DFT results

ωB97X-D3(BJ) gives gaseous Cr(C2Me2)(CO)4 (name: (2-butyne)tetracarbonylchromium) a shortest Cr–C bond length (central atom to ligand) of 1.872 Å, a center-to-ligand d$_{max}$(Cr–C) of 1.963 Å, a minimum bond angle θ(C–Cr–C) of 86 degrees, a ∠(C–Cr–C)_max of 166 degrees, a smallest C-Cr-C2Me2 angle of 97 degrees and a largest C-Cr-C2Me2 angle of 129 degrees.